First-principles data

DFT-r2SCAN gives an Er-on-Al substitution (ErAl) in Al7BN8 (space group Cm, #8) (alloy with ordered site occupancy, 4b crystallographic site with 4 adjacent nitrogen atoms, 1.90 Å away on average) a d_min(Er–N), q = +2 of 2.14 Å, an off-centre displacement of the Er atom at charge +2 of 0.31 Å, a d_min(Er–N), q = 0 of 2.14 Å and an off-centre displacement of the Er atom at charge 0 of 0.19 Å.